First-principles data

With DFT (r2SCAN), we obtain for intermetallic Lu₆Co₁₉Ru₄ [No. 216] a formation energy from the elements of -0.2 eV atom⁻¹.